Q: What does DFT-HSE06 give for the (001) face of Ba3ScBi3 (P21/c) (outermost layer Ba, subsurface Bi, from the bulk band edges)?
A: The electron affinity (EA) is 1.69 eV.

Task: estimate the r2SCAN+U result for the (001) face of MgV2O5 (Cmcm) (outermost layer O, subsurface V, from the bulk band edges).
Answer: VBM depth below vacuum 5.46 eV

Task: estimate the DD-RSH-CAM result for O vacancy in GaAl7O12 (R-3) (site 18f at 0.0 0.16 0.25) (remark: further charges may be stable).
Answer: 300 K emission peak width (FWHM) for capture of a VBM hole by the +1 charge state 0.84 eV

Task: estimate the DFT-HSE06 result for the (20-1) face of Cu2In2Te3S (C2) (outermost layer Te, subsurface In, Te and In, from the bulk band edges).
Answer: electron affinity (EA) 4.17 eV